Calculated properties

[SOGGA] TaVIr2 (P4/mmm), 2 + 2 superlattice: D(E) averaged from about 0.4 eV below to about 0.4 eV above EF = 0.917 states/eV per atom